crystal & space group & case & functional & remark & result \\
\hline
GeSb$_2$S$_4$ & I-4m2, No. 119 & - & PBE & - & cell volume per atom 23.4 A^3/atom \\
NdAuCd & P6$_3$/mmc, No. 194 & - & PBEsol & - & magnetic moment per atom 1.20 μB/atom \\
Ta2VC3 & Immm & - & r²SCAN & - & cell volume per atom 10.5 A^3/atom \\
Sr$_2$TiFeO$_6$ & Fm-3m, No. 225 & - & SCAN & doubtful: the run may have ended in a false, metastable or unconverged electronic or spin state & magnetic moment per atom 0.20 μB/atom \\
GeSe & - & sheet, +2.4% uniaxial strain along a shortest lattice vector & PBEsol & - & lowest q = 0 optical phonon frequency ν$_{opt}$ (minus sign if imaginary) 18.91 1/cm \\
In3Ga & Cmmm & at 4 GPa & r²SCAN & - & D(E) averaged from about 0.2 eV below to about 0.2 eV above E$_F$ 0.395 states/eV per atom \\
Sc$_5$In$_2$N$_7$ & Immm, No. 71 & -1.6% uniaxial deformation along [100] & PET-OMAD-S (machine-learned potential) & - & strain energy 3.333 meV atom⁻¹; uniaxial stress (+ tensile, − compressive) -5.855 GPa \\
MoRe$_6$Co & P-6m2, No. 187 & +3% equibiaxial strain in (11-20) & PBEsol & - & lattice parameter a 5.539 Å; c lattice constant 4.533 Å; ρ$_{calc}$ 18.04 g cm⁻³; mean nearest-neighbour (NN) spacing 2.635 Å; smallest first-neighbour distance of molybdenum 2.658 Å; longest Mo bond length in the first coordination shell 2.784 Å \\